r2SCAN meta-GGA predicts that the vacancy-hydrogen pair (Va_O–H_i) in hexagonal GeO2 (charge state -1, C2 symmetry) (remark: the structure may be metastable in r2SCAN) has a hydrogen–oxygen bond distance in the defect center of 0.968 Å, a H···O distance from the defect H atom to the nearest acceptor it points toward of 2.07 Å and a total spin moment m_spin of 0 Bohr magnetons.